Computed values

Q: What does LAK + Landauer transport give for the Σ21 (541)[-111] symmetric tilt grain boundary in CsCl-type RuAl (remark: the same calculation in r2SCAN missed its lab check on pure metals' clean boundaries)?
A: The specific resistance is 0.773 fΩ m², the mean reflection coefficient for electrons is 51.2 % and the area-normalized Landauer conductance is 0.6631 ×10¹⁵ S/m².